DFT results

Formula  Method  Remark  Result
SiF adsorbed on the Rh(211) surface  rev-vdW-DF2  -  d(Si_ads–Rh_surf), shortest 2.38 Å; d(F–Si) in the adsorbate 1.61 Å
SiHI2* on the Si-terminated RhSi(011) surface (MnP structure type, axes b < a < c)  rev-vdW-DF2  some starts fell apart, so it may be short-lived  d(Si_ads–Rh_surf), shortest 2.30 Å; d(H_ads–Rh_surf), shortest 1.91 Å; d(I_ads–Si_surf), shortest 2.79 Å; length of the longest I-Si bond within the adsorbed species 2.65 Å; d(Si–H) in the adsorbate 1.60 Å